HSE06 on r²SCAN geometries run on a-InGaZnO4 at a low density of 5.24 g/cm³, O atom (bonded to 2 Ga and 1 Zn; 3.43 Å from the defect) at an O vacancy (charge +2; the missing O was bonded to 1 In and 2 Zn; nearest metals Zn at 2.2 Å, In at 2.4 Å, Zn at 3.0 Å, Ga at 3.1 Å and Ga at 3.2 Å) (remark: such values missed their lab check; a learned potential made the glass) finished: ¹⁷O quadrupole coupling C_Q (eQV_zz/h) = 6.38 MHz